Relaxed structures from a DFT study of the reaction NiCp(NO)* → Ni(NO)* + (Cp)* on Si-terminated NiSi2(111) precovered with 7.8 Cl per nm²

They can include metastable forms and reference structures, such as a clean host or a free molecule. Learned potentials proposed many of the starting structures, and made any amorphous part.

A slab (Cl9Ni36Si72), relaxed in rev-vdW-DF2 with the first 54 atoms held:
117
Lattice="11.5344 0 0 -5.7672 9.9891 0 0 0 30" pbc="T T F"
Si 0 2.22 6
Si 3.845 2.22 6
Si 7.69 2.22 6
Si -1.922 5.55 6
Si 1.922 5.55 6
Si 5.767 5.55 6
Si -3.845 8.879 6
Si 0 8.879 6
Si 3.845 8.879 6
Ni 1.922 1.11 6.785
Ni 5.767 1.11 6.785
Ni 9.612 1.11 6.785
Ni 0 4.44 6.785
Ni 3.845 4.44 6.785
Ni 7.69 4.44 6.785
Ni -1.922 7.769 6.785
Ni 1.922 7.769 6.785
Ni 5.767 7.769 6.785
Si 0 0 7.57
Si 3.845 0 7.57
Si 7.69 0 7.57
Si -1.922 3.33 7.57
Si 1.922 3.33 7.57
Si 5.767 3.33 7.57
Si -3.845 6.659 7.57
Si 0 6.659 7.57
Si 3.845 6.659 7.57
Si 1.922 1.11 9.139
Si 5.767 1.11 9.139
Si 9.612 1.11 9.139
Si 0 4.44 9.139
Si 3.845 4.44 9.139
Si 7.69 4.44 9.139
Si -1.922 7.769 9.139
Si 1.922 7.769 9.139
Si 5.767 7.769 9.139
Ni 0 0 9.924
Ni 3.845 0 9.924
Ni 7.69 0 9.924
Ni -1.922 3.33 9.924
Ni 1.922 3.33 9.924
Ni 5.767 3.33 9.924
Ni -3.845 6.659 9.924
Ni 0 6.659 9.924
Ni 3.845 6.659 9.924
Si 0 2.22 10.709
Si 3.845 2.22 10.709
Si 7.69 2.22 10.709
Si -1.922 5.55 10.709
Si 1.922 5.55 10.709
Si 5.767 5.55 10.709
Si -3.845 8.879 10.709
Si 0 8.879 10.709
Si 3.845 8.879 10.709
Si -1.878 3.307 12.3
Si 1.957 3.313 12.275
Si 5.8 3.32 12.288
Si -3.811 6.638 12.313
Si 0.04 6.632 12.298
Si 3.866 6.645 12.281
Si -5.742 9.977 12.291
Si -1.893 9.969 12.294
Si 1.956 9.97 12.295
Ni 0.05 2.205 13.041
Ni 3.883 2.204 12.996
Ni 7.734 2.199 13.033
Ni 1.964 5.515 13.049
Ni 5.776 5.537 13.044
Ni -3.825 8.873 13.044
Ni 0.044 8.852 13.037
Ni 3.873 8.862 13.035
Ni -1.862 5.511 13.065
Si 5.798 1.093 13.822
Si 9.668 1.094 13.834
Si 7.707 4.425 13.793
Si -1.895 7.757 13.787
Si 1.965 1.107 13.892
Si 0.062 4.407 13.928
Si 3.868 4.405 13.909
Si 1.963 7.727 13.853
Si 5.787 7.76 13.854
Si 3.921 2.183 15.369
Si 0.08 2.216 15.496
Si 7.718 2.195 15.492
Si -1.919 5.543 15.532
Si 1.971 5.476 15.48
Si 5.748 5.524 15.49
Si -3.83 8.899 15.52
Si 0.039 8.867 15.489
Si 3.868 8.862 15.479
Ni 7.68 4.432 16.023
Ni -1.915 7.774 16.017
Ni 5.807 1.088 16.084
Ni 9.663 1.091 16.072
Ni 1.964 7.727 16.105
Ni 5.778 7.756 16.117
Ni 2.023 1.136 16.179
Ni 3.873 4.338 16.224
Ni -0.037 4.459 16.205
Si 9.53 3.289 16.936
Si -3.832 6.647 16.924
Si -0.011 6.745 16.933
Si 0.054 0.012 17
Si 5.836 3.289 17.005
Si 3.867 6.623 16.966
Si -1.858 9.954 16.991
Si 1.962 9.97 16.974
Si 2.577 2.926 17.599
Cl 0.819 3.964 18.264
Cl 9.42 3.258 19.007
Cl 6.157 3.425 19.045
Cl -3.773 6.632 18.993
Cl -0.034 6.857 19.006
Cl -1.812 9.586 19.023
Cl 2.003 9.938 19.047
Cl 0.051 0.034 19.078
Cl 3.144 2.599 19.575
